Calculated properties

compound; symmetry; system; method; remark; result
NiSn2; I4/mcm, tetragonal; -; PBEsol; -; volume per atom 18 A^3/atom
HfZrTiNi4As2P2; Pm; -; BEEF-vdW; doubtful: the average over energy may be far from the value at the Fermi level itself, and can even change the other way; density of electronic states g(E) within roughly 0.4 eV on either side of the Fermi level 0.393 states/eV per atom
NbMoSe3Te; P-3m1, trigonal; -; r2SCAN+rVV10; -; density of electronic states g(E) within roughly 0.4 eV on either side of the Fermi level 0.421 states/eV per atom
AuHS; Aem2, orthorhombic; 2D sheet, number of layers: 3; vdW-DF3-opt2; -; cleavage energy Ecl 0.4 J/m2
Co2NiAl; P4/mmm, tetragonal; gallium atom occupying an aluminum lattice site, 1 of 8 replaced; r2SCAN; -; substitution energy E_sub 0.6 eV
Ti2TaZn6; P6/mmm, hexagonal; -; optPBE-vdW; doubtful: it includes the strain energy of another functional's geometry; E_form -0.1 eV per atom
IrSn2 (3 1 1); Fm-3m, cubic; 5.7 Å slab; PET-OMat-S (machine-learned potential); -; surface formation energy 1.0 J/m2
BaSc2S3 (11-20); P-3m1, trigonal; 7.6 Å slab; PBEsol; -; surface formation energy 0.9 J/m2
MgFe6Ge4 (10-11); R-3m, rhombohedral; 12.6 Å slab; r2SCAN; doubtful; electron work function 3.9 eV
YFBr2; P6_3/mmc, hexagonal; -; HSE06+D3; -; volume per atom 24 A^3/atom
ScNiC2 (1 0 0); P4/nmm, tetragonal; 10.0 Å slab; LDA; doubtful: it includes the strain energy of another functional's geometry; surface formation energy 2.5 J/m2
Rb2NiCl5; I4mm; (100) surface, 7.0 Å film; r2SCAN; -; calculated bandgap energy 0.9 eV